Task: estimate the r²SCAN+U shifted to the HSE06 gap result for Mg2Mo3O8 in P63mc.
Answer: onset of direct absorption at 1 per μm 2.98 eV, calculated onset above band gap 0.00 eV, onset of direct absorption at 10 per μm 3.03 eV, direct absorption at 589 nm 0.00 per μm and efficiency of an ideal solar cell 0.5 μm thick by direct absorption 4.8 %